When tetragonal FeRh₂In in P4/mmm (at 12 GPa) is calculated with DFT (LDA), the net magnetic moment μ is 1.02 μ_B/atom. When rhombohedral Ga₄NAs₂P in R3m is calculated with DFT (PBEsol), the theoretical E_g is 0.00 eV. We ran r2SCAN+D3(BJ) on RbBrF2 in P63/mmc and found that its harmonic mean of the directional hole effective masses is 2.750 mₑ. When trigonal LiSnAs in P3m1 is calculated with DFT (r2SCAN) (remark: doubtful: it includes the strain energy of another functional's geometry), the formation energy is -0.37 eV atom⁻¹. We ran DFT (r2SCAN) on tetragonal HfCuSn in P4/nmm and found that its mean atomic volume is 18.6 Å³ per atom. We ran rVV10 on rhombohedral BiGaO₃ in R-3 (remark: doubtful: it relaxed to a cell whose proportions differ from the given one's by over 8%) and found that its Θ_D (elastic) is 287.4 K. When tetragonal Mg₂ScAl in P4/mmm is calculated with hybrid DFT (HSE06), the mean atomic volume is 20.6 Å³ per atom. When rhombohedral Hg₂Mn₃S₂Te₃ in R3m (on the lattice of Hg2Zn3S2Te3) is calculated with PBEsol+DMFT, the long-time d-shell moment in the paramagnet (maximum over sites) is 4.505 μ_B and the maximum equal-time d-shell moment is 4.548 μ_B.